Calculated properties

At the DFT (PBE) level, the theta-tantalum nitride (11-20) surface (P-6m2) (film 10.3 angstroms in thickness) shows a work function of 4.4 eV. Measurements on TaN (phase not stated) find a work function of 4.3 eV (film, approximate, gate metal).

According to vdW-DF-cx, a $\mathrm{H_{C}}$ center in rhombohedral CSi$_{3}$ (R-3m) (1 out of 8) (remark: doubtful) has a density of states within about 0.4 eV of the Fermi level of 0.197 states/eV per atom.

According to DFT (PBE), the (100) surface of CoCdAs (P4/nmm) (6.0 Å film) has a calculated band gap of 0.0 eV.

At the PBE+D3(BJ) level, monoclinic MoSeTe (Cm) shows a mean spacing of the layers of 6.642 Å.

According to DFT (PBEsol), a $\mathrm{Y_{Hf}}$ center in tetragonal ordered Hf$_{0.5}$Zr$_{0.5}$O$_{2}$ (P-4m2) (1 out of 4) has a lattice constant a of 3.621 Å, a lattice constant c of 5.132 Å, a mean distance from the doped site to its 4 nearest neighbours of 2.281 Å and a change in volume per atom of 2.498 %.

At the DFT (PBEsol) level, a neutral $\mathrm{Al_{S}}$ center (next to 1 Al and 3 Ga) in triclinic AlGaS$_{3}$ (P-1) (30-atom host supercell) shows a mean outward shift of the defect site's first shell of neighbours of 0.137 Å and a largest shift of a host atom of 0.628 Å.

At the DFT-LDA level, a 2D form of monoclinic HfSSe (P2$_{1}$/m) (3 monolayers) shows a calculated band gap of 0.6 eV.

According to DFT (PBE), a neutral $\mathrm{V_{Nb}}$ center in hexagonal ordered Ta$_{0.5}$Nb$_{0.5}$STe (P-6m2) (24-atom host supercell) (remark: doubtful) has a density of states within about 0.4 eV of the Fermi level of 0.575 states/eV per atom.

At the DFT (PBE) level, rhombohedral ordered Na$_{0.5}$Li$_{0.5}$Ta$_{0.5}$Nb$_{0.5}$O$_{3}$ (R3) shows a mean electron effective mass of 1.17 m_e.

According to DFT-LDA, trigonal MoTiS$_{2}$Te$_{2}$ (P3m1) has a density of states within about 0.4 eV of the Fermi level of 0.468 states/eV per atom.

At the r2SCAN meta-GGA level, C substituting for N (next to 1 Hf, 2 Ti and 3 Zr) in HfZr4Ti2N7 (Cm) (7.14% C) shows a lattice constant a of 13.88 Å, a lattice constant b of 3.181 Å, a lattice constant c of 7.801 Å, a mean distance from the doped site to its 6 nearest neighbours of 2.224 Å and a change in volume per atom of 0.594 %.

According to DFT (PBEsol), a $\mathrm{Hg_{Ga}}$ center in trigonal gallium phosphide (GaP) (P3m1) (1 out of 18) (remark: doubtful) has a substitution energy of 1.8 eV.

According to DFT (PBE), chalcopyrite CuInSe2 (I-42d) has a bulk modulus of 53 GPa. When CuInSe2 (I-42d) is measured, the bulk modulus is 62 GPa (chalcopyrite).

According to DFT (PBEsol), the monoclinic GeSi$_{2}$N$_{4}$ (010) surface (P2$_{1}$/m) (film 7.5 angstroms in thickness) has an electron affinity of 4.9 eV.

According to DFT (PBEsol), Hf substituting for Ti in Ti3Pt (Pm-3n) (1 in 24) has a density of states within about 0.4 eV of the Fermi level of 1.124 states/eV per atom.

At the DFT (PBE) level, trigonal SnPb$_{2}$SSe$_{2}$ (P3m1) shows a lowest optical phonon at the zone centre (negative if imaginary) of 14.07 cm⁻¹.